We ran r2SCAN+rVV10 on Sn₈Te₇Se [R3m] (remark: without scattering by electrons) and found that its κL along a at room temperature (BTE, r2SCAN) is 1.72 W m⁻¹ K⁻¹, its lattice thermal conductivity along the b axis at room temperature (BTE, r2SCAN) is 1.72 W m⁻¹ K⁻¹, its c-axis lattice thermal conductivity at room temperature from the Boltzmann transport equation with r2SCAN is 1.64 W m⁻¹ K⁻¹, its isotropic average of the lattice thermal conductivity tensor at room temperature without isotopic disorder (phonon Boltzmann equation, r2SCAN meta-GGA) is 1.71 W m⁻¹ K⁻¹ and its largest eigenvalue of κ_lat (r2SCAN, phonon BTE, T = 300 K) is 1.72 W m⁻¹ K⁻¹.
We ran r2SCAN+rVV10 on ZnInAsSe [R3m] and found that its κL along a at room temperature (BTE, r2SCAN) is 9.84 W m⁻¹ K⁻¹, its lattice thermal conductivity along the b axis at room temperature (BTE, r2SCAN) is 9.84 W m⁻¹ K⁻¹, its c-axis lattice thermal conductivity at room temperature from the Boltzmann transport equation with r2SCAN is 10.63 W m⁻¹ K⁻¹, its thermal-conductivity-weighted median phonon mean free path at room temperature from r2SCAN BTE calculations is 105.4 nm, its isotropic average of the lattice thermal conductivity tensor at room temperature without isotopic disorder (phonon Boltzmann equation, r2SCAN meta-GGA) is 10.24 W m⁻¹ K⁻¹ and its proportion of heat-carrying phonon scattering due to four-phonon interactions in an r2SCAN BTE calculation at room temperature is 16.0 %.